{"compound": "Ca2Rh4AlSi3", "space_group": "P-4m2", "method": "r²SCAN", "cell volume per atom [Å³ per atom]": 16.8}